Computed values

cuprite Cu2O, Cu vacancy defect, M_tot = 1 μ_B at q = 0, M_tot = 0 μ_B at q = -1, metastable state at q = 0 | DFT-HSE06 (remark: such barriers missed their lab check, and real ones can be far lower) | Marcus activation energy for hole capture by the defect in charge state -1 0.22 eV
sinoite (Si2N2O), substitutional B on the Si site, total spin moment of 1 μB in the 0 charge state and 0 μB in the -1 charge state | DD-r2SCAN (remark: the carrier changes its orbital on the way; such barriers missed their lab check, and real ones can be far lower) | Marcus activation energy for hole capture by the defect in charge state -1 0.15 eV
diamond cubic Si (space group Fd-3m), Ge on Si's site next to Pt on Si's site, net spin 0 μB at charge 0 and 1 μB at charge -1 | DD-r2SCAN (remark: the spin is unsure; the pair isn't bound at some charges; the carrier changes its orbital on the way; such barriers missed their lab check, and real ones can be far lower) | electron capture barrier from Marcus theory (initial charge state 0) 0.03 eV
low quartz (SiO2), S–F complex (S_O–F_O), M_tot = 1 μ_B at q = 0, M_tot = 0 μ_B at q = -1, metastable state at q = 0 | DD-r2SCAN (remark: it has rearranged away from the named sites; one charge is never the lowest (negative U); other motions may carry the capture; the carrier moves to other atoms on the way, and a lower barrier may exist; one vibration describes it poorly; such barriers missed their lab check, and real ones can be far lower) | Marcus activation energy for hole capture by the defect in charge state -1 1.05 eV